Simulation summary

Q: What does HSE06 ΔSCF on r2SCAN+rVV10 geometries give for a C atom (in C2H5; bonded to 2 H and C, and to Hf of the surface) of reacted AlEt3 (split into C4H10Al (on Hf and O) and C2H5 (on Hf)) on bare monoclinic HfO2(001) (coverage 0.95 per nm²) (remark: its lab check passed, but had no case like this; the surface is metastable, as it has a lower form; other products may be lower)?
A: The core-level C 1s binding energy (from the vacuum level of the adsorbate-free surface, calibrated to one measured line) is 288.53 eV.

Task: estimate the HSE06 ΔSCF on r2SCAN+rVV10 geometries result for a C atom (in C5H16NSi, which has no bond to the surface; bonded to 3 H and N; one of 2 alike) of reacted SiMe3(NMe2) (turned into C5H16NSi (with H from the slab, with no bond to the surface)) on α-quartz SiO₂(10-10) with 7.6 vicinal OH/nm² (adsorption density 0.76 nm⁻²) (remark: its lab check passed, but had no case like this; other products may be lower).
Answer: core-level C 1s binding energy (from the vacuum level of the adsorbate-free surface, calibrated to one measured line) 292.21 eV